With GGA-PBEsol, we obtain for Ga1 O1 Sr3 (Pm3̄m) (remark: without LO-TO splitting) a maximum zone-center phonon frequency (no LO-TO splitting) of 241 cm^-1.